Simulation summary

[r2SCAN ΔSCF on r2SCAN+rVV10 geometries] (2×1)-reconstructed Si(100) surface with each dimer atom capped by one H, C atom (in C3H8N; bonded to 3 H and N) of the adsorbed product of the step Si-H* + Hf(NEtMe)4 → Si-NEtMe* + HfH(NEtMe)3, coverage 0.85 per nm² (remark: the product may have lower forms): core-level C 1s binding energy (from the vacuum level of the adsorbate-free surface, calibrated to one measured line) = 290.22 eV
[HISS] beta-Si3N4 (space group P63/m), P on N's site, on the N site with 3 Si neighbours at a mean 1.74 Å, net spin 1 μB at charge +1 and 0 μB at charge 0, in a metastable form at charge +1 (remark: one charge is never the lowest (negative U); such values missed their lab check): relaxation energy (charge +1, from the geometry of charge 0) = 1.15 eV, relaxation energy (charge 0, from the geometry of charge +1) = 1.07 eV
[DFT (r2SCAN)] Mo at the Σ5 (001) twist grain boundary in fcc Rh, most stable site, one solute atom per 0.72 nm²: shortest Mo-Rh distance from the solute = 2.60 Å, Bader charge of the Mo solute = 1.09 e, Voronoi volume of the Mo solute = 13.5 Å³
[PBEsol on rescaled r2SCAN geometries] Al3Sc (space group Pm-3m) (remark: not checked against measurements): bulk ballistic conductance per area at 300 K (along [010]) = 0.584 ×10¹⁵ S/m²
[ωB97X-D3(BJ)] metathesis reaction GeCl4 + Al(CH3)3 → GeCl3CH3 + Al(CH3)2Cl in the gas phase: activation entropy at 298 K and 1 bar (from separated reactants, singlet path) = -180.7 J/(mol K), zero-point contribution to the activation enthalpy (from separated reactants, singlet path) = 8.5 kJ/mol
[rev-vdW-DF2] elementary step CH3CH2CH2* + * → CH3CH2CH* + H* on Ru(10-11) (remark: this method missed its lab check): activation barrier from the adsorbed reactant = 0.42 eV
[PBEsol + Boltzmann transport with a constant relaxation time] Ni2HfGa (space group Fm-3m), r2SCAN structure (remark: the same calculation in r2SCAN missed its lab check on Hall coefficients for a constant mean free path; the mean Hall coefficient's sign depends on the scattering that is assumed): ordinary weak-field Hall coefficient at 295 K (negative if electron-like) = 0.424 ×10⁻¹⁰ m³/C
[HSE06 ΔSCF on r2SCAN+rVV10 geometries] amorphous Al2O3 surface with OH at an areal density of 7.2 nm⁻², surface Al atom (bonded to 4 O, and to O of the adsorbate; 2.4 Å below the adsorbate-free surface's top heavy atom) beside reacted atomic O (turned into HO2 (with OH from the slab, on Al)), coverage 0.90 per nm² (remark: one small patch, and a learned potential made the glass; the surface is metastable, as it has a lower form; other products may be lower): core-level Al 2p3/2 binding-energy shift (relative to the substrate's own line) = 0.69 eV
[DFT (r2SCAN)] diamond-cubic Ge, point defect Ba_Ge: distance from the Ba atom to its nearest neighbour, Ge (charge 0) = 2.87 Å, displacement of the Ba atom from the lattice site (charge 0) = 1.37 Å, distance from the Ba atom to its nearest neighbour, Ge (charge -1) = 3.11 Å, displacement of the Ba atom from the lattice site (charge -1) = 1.35 Å, distance from the Ba atom to its nearest neighbour, Ge (charge -2) = 3.11 Å, displacement of the Ba atom from the lattice site (charge -2) = 1.35 Å
[DFT (r2SCAN)] low-density non-crystalline InGaZnO4 (mass density 4.75 g/cm³), In atom (neighbours O at 2.10, 2.15, 2.15, 2.18 and 2.19 Å; nearest metal Zn at 2.92 Å; 4.38 Å from the defect) at an O vacancy (charge +1; the missing O was bonded to 3 In; nearest metals In at 1.8 Å, In at 2.0 Å, In at 2.2 Å, Zn at 3.2 Å and Zn at 3.4 Å) (remark: a learned potential made the glass; this form is never the stable one in HSE06): net s spin on the atom (in its PAW sphere) = 0.004 electrons, net p spin on the atom (in its PAW sphere) = 0.000 electrons, net d spin on the atom (in its PAW sphere) = 0.001 electrons
[PBEsol (partly with r2SCAN force constants) + T-matrix and Boltzmann transport] cubic InAs (space group F-43m), point defect Ta_In, charge +2, no free-carrier scattering, 1e20 defects/cm³ (remark: the same calculation in r2SCAN missed its lab check on dopants that give free carriers; the defect's scattering is probably a little low; the change in the bonds probably reaches beyond the atoms calculated; from a small supercell, whose images affect the defect strongly; the host's gap nearly or wholly closes in this functional): lattice thermal conductivity at 300 K (with only the defect's force-constant change) = 11.6 W/(m K)
[rev-vdW-DF2//r2SCAN+rVV10] a-HfO2 slab with 6.7 surface OH per nm², MoO2Cl2 adsorbed on a full inhibitor layer of acetylacetone (enol) (bound by Hacac + OH* → C5H7O2* + H2O; 3.3 per nm²), less one molecule per cell,, 1.19 nm² cell (remark: not checked against measurements; includes a rearrangement of the surface; one patch of a glass that a learned potential made): molecular adsorption energy (negative if bound) = -0.94 eV